First-principles data

IrFr5O6 (No. 12) by r2SCAN meta-GGA -> theoretical band gap of the insulating spin channel 1.12 eV
AuCu3Pt (No. 15) by r2SCAN meta-GGA -> absorption cross section per unit volume of a small sphere in water from 400 to 700 nm 20 μm²/μm³, absorption cross section per unit volume of a small sphere in water from 700 to 1350 nm 4.9 μm²/μm³
TiO7I2 (No. 36) by r²SCAN+rVV10 -> average Bader volume of Ti 6.9 Å3, average Bader volume of I 15.2 Å3, average Bader volume of O 15.1 Å3
ZrCs2P2 (No. 72) by r²SCAN+rVV10 -> 5p orbital population per Cs atom (occupied states) 6.0, Cs 5p-band center vs. VBM (occupied states) -9.41 eV, 4d orbital population per Zr atom (occupied states) 2.8, 3p orbital population per P atom (occupied states) 4.2, P 3p-band center vs. VBM (occupied states) -1.58 eV
K3LaB2O6 (No. 58) by r2SCAN meta-GGA -> magnitude of the B quadrupole coupling constant 2.62 MHz, highest nuclear quadrupole resonance frequency of boron 1.31 MHz
Hg2PbTl2Se4 (No. 12) by r²SCAN+rVV10 -> average Bader volume of Tl 31.1 Å3, average Bader volume of Pb 24.3 Å3, average Bader volume of Hg 23.7 Å3, average Bader volume of Se 31.0 Å3
AlCu2RuSc4 (No. 166) by r2SCAN meta-GGA -> unscreened Drude plasma frequency ħω_p 3.78 eV, unscreened plasma energy (minimum over polarisation directions) 3.04 eV, lowest plasmon energy ħω_pl 13.28 eV, αs (opaque sample) 43 %, fraction of daylight transmitted by a 10-nm-thick film 28 %, width of the hyperbolic region 0.00 eV
HfZrBi (I4mm) by r2SCAN meta-GGA -> ωp 2.78 eV, Fermi-surface rms average of vF 3.43 ×10⁵ m/s, bulk resistivity × electron mean free path 23.6 ×10⁻¹⁶ Ω m², plasma frequency along the direction where it is lowest 2.61 eV, plasma frequency along the direction where it is highest 3.10 eV, product of bulk resistivity and mean free path (ρ0λ) along the optimal axis 20.1 ×10⁻¹⁶ Ω m²
MnCs2Se3 (No. 63) by r²SCAN+rVV10 -> atomic volume 33.1 Å3/atom
La2Pb4O7 (No. 2) by r²SCAN+rVV10 -> bulk modulus 33 GPa
ZnPdYSi2 (No. 119) by r2SCAN meta-GGA -> interband imaginary permittivity ε″ at 0.5 eV 0.82, interband imaginary permittivity ε″ at 0.75 eV 13, interband imaginary permittivity ε″ at 1 eV 43, interband imaginary permittivity ε″ at 1.25 eV 24, interband imaginary permittivity ε″ at 1.5 eV 19, interband imaginary permittivity ε″ at 2 eV 20
IrFe2Ti (No. 123) by r2SCAN meta-GGA -> theoretical band-gap energy 0.00 eV